{"compound": "AlCsAsH", "space_group": "#156", "system": "(0001) in-plane biaxial strain of +2.4%, no out-of-plane cell relaxation", "method": "evGW@r2SCAN", "calculated VBM–CBM gap [eV]": 3.20}
{"compound": "TlMoOF2", "space_group": "#123", "system": "Pmmm configuration", "method": "GGA-PBEsol", "calculated VBM–CBM gap [eV]": 0.00}